S substituting for N in AgNO2 in Imm2 (1 in 8) was studied in r2SCAN (remark: doubtful: it includes the strain energy of another functional's geometry), where its substitutional energy equals -1.69 eV.

Sn incorporated on the Ga sublattice (site 1 of 4) in AlGa4As5 in R3m, no. 160 (substitution level 1/12) was studied in PBE (remark: doubtful), where its substitutional energy equals 1.26 eV.

Within PET-OMat-S (machine-learned potential), Ti substituting for In in Al3InN4 in Pm-3m (1 in 4) is found to have a substitutional energy of -4.86 eV.

Ga incorporated on the Si sublattice (site 2 of 2) in VSiC2 in P3m1, no. 156 (substitution level 1/8) was studied in PBE, where its substitutional energy equals 1.47 eV.

Within r2SCAN, Sr incorporated on the Ba sublattice in ZrHfBa2O6 in P4/mmm, no. 123 (substitution level 1/6) is found to have a substitutional energy of 0.25 eV.

B incorporated on the N sublattice in rock-salt TiN (substitution level 1/16) was studied in PBE (remark: doubtful: it includes the strain energy of another functional's geometry), where its substitutional energy equals 2.43 eV.

Hf substituting for V in V in Im-3m (1 in 32) was studied in SevenNet-l3i5 (machine-learned potential), where its substitutional energy equals 0.48 eV.

Within r2SCAN, a substitutional As impurity (site 2 of 2) in R8 Ge (substitution level 1/32) is found to have a substitutional energy of 0.26 eV.

Within PBE+D3(BJ), O incorporated on the N sublattice (site 6 of 8) in SiGe5N8 in Cc, no. 9 (substitution level 1/16) (remark: doubtful: it includes the strain energy of another functional's geometry) is found to have a substitutional energy of -0.22 eV.

Within PBEsol, Cu substituting for Co in fluorite-type CoSi2 in Fm-3m (1 in 8) (remark: doubtful: it includes the strain energy of another functional's geometry) is found to have a substitutional energy of 1.48 eV.

Ga incorporated on the Ti sublattice (site 1 of 2) in Ti2NiMnO6 in R3, no. 146 (substitution level 1/8) was studied in PBEsol (remark: not the ground state), where its substitutional energy equals 3.84 eV.

Within PBE, W incorporated on the Ta sublattice in α-Ta2C in P-3m1, no. 164 (substitution level 1/18) (remark: doubtful: it includes the strain energy of another functional's geometry) is found to have a substitutional energy of 0.80 eV.